First-principles data

compound  system  theory  remark  excess normal force per unit width per face along the 7.17 Å cell edge (positive in tension) [N/m]  half the slab's total excess 2D stress perpendicular to the 7.17 Å lattice vector (tensile positive) [N/m]  magnitude of the excess stress σxy per face (x along the 7.17 Å cell edge) [N/m]
polar o-phase (Pca21) ZrO2 (111) film with 5 layers of metal ions and vacuum on both sides  polar axis ∥ c, 4 O_ads (peroxide)/46 Å² on each face  r²SCAN+rVV10  not checked against measurements; includes the effect of the field from its faces' net charge  -1.29  -0.72  0.59